- CH3CH2OH adsorbed on ethylbenzene-precovered Mo(110) (1.7 PhEt/nm²), 1.75 nm² cell, PhEt: ethylbenzene: r2SCAN+rVV10//rev-vdW-DF2 (remark: the same calculation in rev-vdW-DF2 missed its lab check on clean surfaces; the search may have missed a lower arrangement of the layer; the clean surface's cell may differ in width) adsorption energy relative to that on the clean surface (positive = destabilized) 0.26 eV
- H2O on Ru/Si-terminated RuSi(110) (CsCl type) with 14.4 Si/nm² precoverage, A = 0.97 nm²: optB88-vdW//rev-vdW-DF2 (remark: the same calculation in rev-vdW-DF2 missed its lab check on clean surfaces; it binds differently on the clean surface) adsorption energy relative to that on the clean surface (positive = destabilized) 0.20 eV
- adsorbed Al atom on Al-precovered Rh(211), precoverage 5.6 × 10¹⁴ cm⁻², A = 1.78 nm²: RPBE//rev-vdW-DF2 (remark: the same calculation in rev-vdW-DF2 missed its lab check on clean surfaces; the clean surface's cell may differ in width) adsorption energy relative to that on the clean surface (positive = destabilized) 0.63 eV
- SiH3SiHSiH3 adsorbed on Ni/Si-terminated NiSi(111) precovered with 1.9 acac per nm², 1.54 nm² cell, acac: acetylacetonate: RPBE//rev-vdW-DF2 (remark: the same calculation in rev-vdW-DF2 missed its lab check on clean surfaces; the clean surface's cell may differ in width) adsorption energy relative to that on the clean surface (positive = destabilized) 0.71 eV
- Ru(CO)5 adsorbed on Ru(0001) precovered with 3.8 CO per nm², 1.59 nm² cell: rev-vdW-DF2 (remark: this method missed its lab check on clean surfaces; a ligand is bound by another atom than usual; it may split as it lands; an adsorbed state may be short-lived) adsorption energy relative to that on the clean surface (positive = destabilized) 0.30 eV
- SiH3SiHSiH3 on Si-terminated TaSi2(10-12) with 9.2 Cl atoms per nm² preadsorbed, A = 1.53 nm²: RPBE//rev-vdW-DF2 (remark: the same calculation in rev-vdW-DF2 missed its lab check on clean surfaces; the surface itself rearranges; the layer rearranges into a higher form than its reference, and a lower one may exist; an adsorbate has partly split; an adsorbed state may be short-lived; the layer has a lower arrangement that the search missed; may include a further rebuilding of the surface; the layer is metastable) adsorption energy relative to that on the clean surface (positive = destabilized) 2.27 eV
- SiH3 adsorbed on Si-terminated IrSi(011) (axes b < a < c) precovered with 8.9 Cl per nm², A = 1.57 nm²: RPBE//rev-vdW-DF2 (remark: the same calculation in rev-vdW-DF2 missed its lab check on clean surfaces; an adsorbed state may be short-lived) adsorption energy relative to that on the clean surface (positive = destabilized) 0.70 eV
- SiHCl2 adsorbate on a C54-type TiSi2(111) slab with Si termination and 1.7 preadsorbed C6H6 per nm², A = 1.82 nm²: RPBE//rev-vdW-DF2 (remark: the same calculation in rev-vdW-DF2 missed its lab check on clean surfaces; the clean surface's cell may differ in width) adsorption energy relative to that on the clean surface (positive = destabilized) -0.14 eV
- AlCl3 adsorbed on Al-terminated γ-TiAl(110) precovered with 4.4 N(CH3)2 per nm², A = 1.37 nm²: optB88-vdW//rev-vdW-DF2 (remark: the same calculation in rev-vdW-DF2 missed its lab check on clean surfaces; the surface itself rearranges; the layer rearranges into a higher form than its reference, and a lower one may exist; it binds differently on the clean surface) adsorption energy relative to that on the clean surface (positive = destabilized) 0.84 eV
- Ni(dmap)2 adsorbed on Al/Ni-terminated NiAl(110) precovered with 1.8 dmap per nm², 1.64 nm² cell, dmap: 1-dimethylamino-2-propoxide: RPBE//rev-vdW-DF2 (remark: the same calculation in rev-vdW-DF2 missed its lab check on clean surfaces; the search may have missed a lower arrangement of the layer; the clean surface was searched harder than the layer; it binds differently on the clean surface) adsorption energy relative to that on the clean surface (positive = destabilized) 0.85 eV
- CH3 adsorbed on Al/Sc-terminated Al3Sc(111) precovered with 2.5 (MeCp) per nm², A = 2.03 nm²: optB88-vdW//rev-vdW-DF2 (remark: the same calculation in rev-vdW-DF2 missed its lab check on clean surfaces; the surface itself rearranges; may include a further rebuilding of the surface; the clean surface's cell may differ in width) adsorption energy relative to that on the clean surface (positive = destabilized) 0.23 eV
- HCOO adsorbed on the MeCp-precovered Ir(211) surface (1.6 MeCp/nm²), A = 1.82 nm²: RPBE//rev-vdW-DF2 (remark: the same calculation in rev-vdW-DF2 missed its lab check on clean surfaces; the clean surface's cell may differ in width) adsorption energy relative to that on the clean surface (positive = destabilized) 0.07 eV
- RuCl2(CO)3 adsorbed on Al-terminated RuAl(100) precovered with 3.7 Cl per nm², 1.07 nm² cell: r2SCAN+rVV10//rev-vdW-DF2 (remark: the same calculation in rev-vdW-DF2 missed its lab check on clean surfaces; an adsorbed state may be short-lived; it may split as it lands; the search may have missed a lower arrangement of the layer) adsorption energy relative to that on the clean surface (positive = destabilized) 0.24 eV
- Si2Cl6 adsorbed on Si-terminated Mo3Si(110) precovered with 8.9 Si per nm², 1.35 nm² cell: rev-vdW-DF2 (remark: this method missed its lab check on clean surfaces; it binds differently on the clean surface) adsorption energy relative to that on the clean surface (positive = destabilized) 0.05 eV
- Co(iPr-amd)2 adsorbed on Si-terminated CoSi2(111) precovered with 2.0 N(CH3)2 per nm², 1.49 nm² cell, iPr-amd: N,N'-diisopropylacetamidinate: rev-vdW-DF2 (remark: this method missed its lab check on clean surfaces; it binds differently on the clean surface) adsorption energy relative to that on the clean surface (positive = destabilized) 1.27 eV
- Co(tmeda) adsorbed on Al/Co-terminated CoAl(110) precovered with 5.5 AlCl per nm², 0.91 nm² cell, tmeda: tetramethylethylenediamine: optB88-vdW//rev-vdW-DF2 (remark: the same calculation in rev-vdW-DF2 missed its lab check on clean surfaces; an adsorbed state may be short-lived; it binds differently on the clean surface) adsorption energy relative to that on the clean surface (positive = destabilized) 0.54 eV
- Cu(Me-amd) adsorbed on Al-terminated θ-CuAl2(001) precovered with 2.7 CH3CH(CH2)CH3 per nm², 1.46 nm² cell, Me-amd: N,N'-dimethylacetamidinate: RPBE//rev-vdW-DF2 (remark: the same calculation in rev-vdW-DF2 missed its lab check on clean surfaces; the surface itself rearranges; an adsorbed state may be short-lived; the search may have missed a lower arrangement of the layer) adsorption energy relative to that on the clean surface (positive = destabilized) 0.93 eV
- SiH3_ad on the Si termination of tetragonal WSi2(112) already bearing O adatoms at an areal density of 14.5 nm⁻², A = 1.24 nm²: r2SCAN+rVV10//rev-vdW-DF2 (remark: the same calculation in rev-vdW-DF2 missed its lab check on clean surfaces; the surface itself rearranges; an adsorbed state may be short-lived; the layer has a lower arrangement that the search missed; may include a further rebuilding of the surface) adsorption energy relative to that on the clean surface (positive = destabilized) 0.88 eV
- SiHCl2 adsorbate on tetragonal MoSi2(112) (Si termination) precovered with (CH3)3CN at 2.4 nm⁻², A = 1.65 nm²: RPBE//rev-vdW-DF2 (remark: the same calculation in rev-vdW-DF2 missed its lab check on clean surfaces; the layer rearranges into a higher form than its reference, and a lower one may exist; an adsorbed state may be short-lived; the clean surface's cell may differ in width) adsorption energy relative to that on the clean surface (positive = destabilized) 1.02 eV